Calculated properties

r²SCAN gives Hf2Ni3PdAl2 (P-4m2) a first-neighbor distance r(Hf–Ni) of 2.62 angstrom, a first-neighbor distance r(Ni–Al) of 2.64 angstrom and a first-neighbor distance r(Pd–Al) of 2.67 angstrom.
r²SCAN gives SnIrRuZr (I4̄m2) a bare intraband plasma frequency ħω_p of 4.60 eV, a minimum Drude plasma frequency over polarization directions of 1.64 eV, a position of the lowest plasmon resonance of 15.81 eV, a solar energy absorption of an opaque layer of 46 %, a luminous transmittance T_lum for a 10 nm thin film of 18 % and a spectral width of the indefinite-permittivity range of 1.11 eV.